When rhombohedral Lu2GaAlO6 in R3, no. 146 is calculated with PBEsol, the εs is 16.